LDA predicts that Si in Ge(001) at −2% strain under Sb at Δμ = −0.2 eV has a surface formation energy of 0.595 J/m^2, a clearing potential Δμ$_{clear}$ of -0.658 eV, an average surface stress f of 0.0909 N/m, a chemical-potential margin to the nearest phase boundary of 0.46 eV and a ΔE$_{seg}$ of 0.0561 eV.
r2SCAN gives Ge in Si(001) at −2.3% strain under Sb at Δμ = −0.12 eV a surface formation energy of 0.453 J/m^2, a clearing potential Δμ$_{clear}$ of -1.01 eV, a chemical-potential margin to the nearest phase boundary of 0.89 eV and a ΔE$_{seg}$ of -0.0570 eV.